First-principles data

crystal & system & method & Ru-Cl distance (breaking bond) [Å] & Ru-Cl Mayer bond order (breaking bond) & H-N distance (breaking bond) [Å] & H-N Mayer bond order (breaking bond) & Ru-N distance (forming bond) [Å] & Ru-N Mayer bond order (forming bond) \\
\hline
TS of the protolysis Ru(NH2)Cl3(g) + NH3(g) → Ru(NH2)2Cl2(g) + HCl(g) & singlet-state reaction & ωB97X-D3(BJ) & 2.54 & 0.47 & 1.58 & 0.19 & 1.94 & 0.91 \\